Calculated properties

We ran r²SCAN molecular dynamics on the recoil ejection of Cl from the surface of H-terminated Si(100)-(2×1) (one H per dimer atom) after addition of 2.5 HCl per nm² (kick along the outward normal to the Cl atom, which has 1 Cl-Si bond to the surface and is outermost, 1.18 nm² cell at 0 K, one trajectory after a recoil of 4.792 eV, the departing fragment being the kicked atoms with any ligands that hung on them, less any that have broken away) and found that its rise of the departing fragment (at 10.2 fs) is 0.51 Å, its rise of the departing fragment (at 22.09 fs) is 1.04 Å, its rise of the departing fragment (at 35.26 fs) is 1.51 Å, its rise of the departing fragment (at 57.26 fs) is 2.03 Å, its rise of the departing fragment (at 118.86 fs) is 2.52 Å and its rise of the departing fragment (at 190.52 fs) is 3.02 Å.
We ran r²SCAN molecular dynamics on the recoil ejection of HfF from the surface of a-HfO<sub>2</sub> with OH at 6.7 per nm², then fluorine-substituted (F for OH, 6.7 per nm²) (kick along the outward normal to the group HfF as a whole, which has 2 Hf-O and 3 Hf-F bonds to the surface and whose Hf lies 1.90 Å below the highest atom, 1.19 nm² cell at 0 K, one trajectory after a recoil of 16.91 eV, the departing fragment being the kicked atoms with any ligands that hung on them, less any that have broken away) (remark: a learned potential made the glass) and found that its rise of the departing fragment (at 14.26 fs) is 0.57 Å, its rise of the departing fragment (at 26.52 fs) is 1.01 Å, its rise of the departing fragment (at 42.92 fs) is 1.51 Å, its rise of the departing fragment (at 66.58 fs) is 2.05 Å, its rise of the departing fragment (at 95.23 fs) is 2.51 Å and its rise of the departing fragment (at 133.89 fs) is 3.03 Å.